{"formula": "BaB2O3F2", "sg": "P3", "xc": "DFT-PBE", "density [g/cm³]": 4.17, "energy above competing phases [meV/atom]": 24, "cohesive energy [eV/atom]": 6.19}